compound; symmetry; system; theory; remark; average DOS within approximately ±0.4 eV of the Fermi level [states/eV per atom]
A15 AuTa3; Pm-3n; zinc-for-gold substitution, Zn doping level: 12.5%; DFT-PBE; -; 1.022
In3La; Pm-3m; antimony-for-indium substitution, Sb doping level: 8.33%; DFT-PBE; -; 0.521
Ag3Au3In2; P2; neutral indium vacancy, 32-atom host supercell; DFT-PBEsol; doubtful; 0.268
TaMoS4; P-6m2; Nb substituting for Mo, under -1.2% of biaxial strain in the (0001) plane, 1 in 4; PBE+D3(BJ); doubtful; 0.459
Al5AsN2P2; R3m; neutral nitrogen vacancy (site 1 of 2), 30-atom host supercell; AM05; -; 0.133
Ge6Ti9W; Amm2; -; DFT-PBEsol; -; 0.794
Ag5O6Pb2; P-31m; gold-for-silver substitution (3-fold site), substituted fraction x = 1/10; LAK; -; 0.103
Al3CuPt; P3m1; neutral platinum vacancy, 30-atom host supercell; optB88-vdW; -; 0.225